{"formula": "SnZrS3Se", "sg": "Cm", "xc": "r2SCAN+D3(BJ)", "unit-cell edge length a [Å]": 24.74, "length of lattice vector b [Å]": 3.686, "unit-cell parameter c [Å]": 6.479, "crystallographic density D_x [g/cm³]": 4.457, "avg. NN distance r_NN [Å]": 2.573, "β (conventional cell) [°]": 103.7}